Computed values

Ti2VMn5B2 in P4/mbm | r²SCAN | ⟨V<sub>Bader</sub>⟩(Ti) 9.8 Å3 | ⟨V<sub>Bader</sub>⟩(V) 11.3 Å3 | ⟨V<sub>Bader</sub>⟩(Mn) 12.7 Å3 | ⟨V<sub>Bader</sub>⟩(B) 9.9 Å3
monoclinic C<sub>14</sub>H<sub>14</sub>N<sub>8</sub>S<sub>4</sub> in No. 14 | r²SCAN+rVV10 | formation enthalpy 0.01 eV atom⁻¹
cubic La<sub>4</sub>CoCd in No. 216 | r²SCAN (remark: metallic, and in good metals electrons carry most of the heat) | ratio of bulk to shear moduli (K/G) 3.22 | P-wave velocity V<sub>P</sub> 3.04 km/s | transverse sound velocity 1.43 km/s | mean sound velocity v<sub>m</sub> 1.61 km/s | characteristic Debye temperature Θ 156 K | minimum lattice thermal conductivity 0.35 W m⁻¹ K⁻¹
Y4RhSeS2 in P2/m | r²SCAN | reflectivity at 450 nm 36 % | reflectivity at 550 nm 36 % | reflectivity at 633 nm 28 % | reflectivity at 650 nm 26 %
monoclinic RbNbOBr<sub>2</sub>Cl<sub>2</sub> in No. 5 | r²SCAN+rVV10 | d<sub>NN</sub>(Nb–O) 1.75 Å | d<sub>NN</sub>(Nb–Cl) 2.39 Å | d<sub>NN</sub>(Nb–Br) 2.56 Å | d<sub>NN</sub>(Rb–Cl) 3.31 Å
monoclinic Pd<sub>3</sub>AuBi in No. 11 | r²SCAN | V<sub>zz</sub> at the Bi nucleus 19.7 ×10²¹ V/m² | EFG asymmetry (Bi) 0.47 | magnitude of e²qQ/h at the Bi site 201 MHz | maximum bismuth nuclear quadrupole resonance (NQR) frequency 32.9 MHz
orthorhombic Ti<sub>13</sub>Bi<sub>3</sub> in No. 38 | r²SCAN | calculated bandgap energy 0.00 eV
triclinic C<sub>12</sub>H<sub>17</sub>MnN<sub>3</sub> in No. 2 | r²SCAN+rVV10 shifted to the HSE06 gap | direct absorption onset at α = 1 μm⁻¹ 4.11 eV | calculated onset energy in excess of the band gap E<sub>g</sub> 0.02 eV | direct absorption onset at α = 10 μm⁻¹ 5.55 eV | direct optical absorption coefficient α at λ = 589 nm 0.00 per μm | ideal solar cell efficiency η (thickness L = 0.5 μm, direct absorption) 0.0 %
CsFeMo2O8 in P-3m1 | r²SCAN+U | calculated density 3.71 g/cm3
cubic ZrNi<sub>2</sub>Zn in No. 225 | r²SCAN | density of electronic states at ε<sub>F</sub> 0.65 per eV per atom
Co7Pt in Fm-3m | r²SCAN | volume dependence of the magnetic moment, ∂ln m/∂ln V 0.39 | hydrostatic bulk modulus 209 GPa
monoclinic K<sub>3</sub>La<sub>2</sub>HoTe<sub>6</sub> in No. 12 | r²SCAN+rVV10 (remark: 4f levels left out) | energy above the ground-state hull 6 meV atom⁻¹ | calculated density 4.95 g/cm3 | E<sub>form</sub> (SOC) -1.694 eV atom⁻¹